Computed values

HSE06 gives Ba6SiGeO2 [I-42m] (remark: doubtful: the cell and its end members may not have kept one structure) an excess enthalpy over a mechanical mixture of I4/mcm Ba3GeO and I4/mcm Ba3SiO of 0.056 meV per atom.